Calculated properties

| Crystal | Space group | Case | Method | Remark | ²⁷Al isotropic hyperfine coupling constant [MHz] | Axial part b of the aluminum-27 hyperfine interaction (A∥ = A_iso + 2b) [MHz] |
|---|---|---|---|---|---|---|
| wurtzite AlN | P63mc | Pd on Al's site, charge -2, spin 1/2, about Cs symmetry, nucleus: Al with 4 N at 1.89 Å, 5.04 Å from the atom with the most spin | r2SCAN on HSE06 geometries | the isotropic part lacks core polarization | 11.9 | 1.09 |
| θ-aluminum oxide | - | hafnium incorporated on the aluminum sublattice neighboring hafnium incorporated on the aluminum sublattice, charge +1, spin 1/2, on the Al site with 6 O at a mean 1.93 Å and the Al site with 6 O at a mean 1.93 Å, about Cs symmetry, nucleus: Al with 6 O at 1.83 to 2.05 Å, 3.15 Å from the atom with the most spin | DD-PBE0 on HSE06 geometries | the isotropic part lacks core polarization | 7.75 | 0.50 |